HSEsol gives Ca₂Mg₆Y (P6/mmm) a calculated energy band gap of 0.00 eV.
rev-vdW-DF2 predicts that the Pd₅In₂Ge(100) surface (Pbam) (8.4 Å film) has a calculated energy band gap of 0.00 eV.
hybrid DFT (HSE06) predicts that MnBe₃Se₄ (P4̄3m) (remark: not the ground state) has a calculated energy band gap of 2.74 eV.
hybrid DFT (HSE06) predicts that K₂HgCl₄ (C2/m) has a calculated energy band gap of 3.79 eV.